Calculated properties

Q: What does PBE+D3(BJ) give for delafossite CuInO2 (R-3m)?
A: The electron band mass is 0.48 m_0.